Computed values

Crystal; Case; Functional; Remark; Energy of mixing from NbPtSe2Te2 and NbPtS2Te2 as such sheets [meV/atom]
Nb2Pt2SeS3Te4; sheet; WC; doubtful: it includes the strain energy of another functional's geometry; 1.277
ordered NbPtSe1.5S0.5Te2; atomically thin sheet; DFT-LDA; doubtful: a reported test of magnetic order or of stability may not show what is said of it; -0.191